Calculated properties

Q: What does r2SCAN+D3(BJ)-ATM give for the (10-10) surface of MgCuP (P63mc) (10.2 Å film)?
A: The work function is 4.27 eV.

Task: estimate the BEEF-vdW result for Al$_{7}$P$_{2}$As$_{5}$ (I$\bar{4}$m2).
Answer: calculated largest energy gap near the Fermi level 1.627 eV and calculated HOMO-LUMO energy gap ΔE$_{HL}$ 1.627 eV

Q: What does HSE06 give for IrIBr$_{2}$ (C2)?
A: The hole conductivity effective mass (directional harmonic mean) is 1.726 m_0.

Q: What does r2SCAN give for a rhenium atom occupying a manganese lattice site (ReMn) in G-phase Al$_{12}$Mn (1 in 4)?
A: The lattice constant a is 7.433 Å, the mean dopant-site bond length (CN = 12) is 2.692 Å and the volumetric strain based on volume per atom is 0.724 %.

Q: What does r2SCAN give for the (010) Ti$_{2}$K$_{2}$O$_{5}$ surface (C2/m) (5.7 Å film)?
A: The surface energy is 0.69 J/m^2.

Q: What does PET-MAD-S 1.6 (machine-learned potential) give for the (100) Bi$_{2}$MgBa$_{2}$ surface (Cmc2$_{1}$) (5.0 Å film)?
A: The surface energy is 0.53 J/m^2.

Q: What does HSE06 give for the (100) ordered Si$_{0.5}$Ge$_{0.25}$Sn$_{0.25}$ surface (Fmm2) (12.1 Å film, hydrogen-capped)?
A: The electron affinity (EA) is 3.64 eV.

Q: What does r2SCAN give for Sc6As3PS2 (C2/m)?
A: The D(E) averaged from about 0.4 eV below to about 0.4 eV above E$_{F}$ is 0.297 states/eV per atom.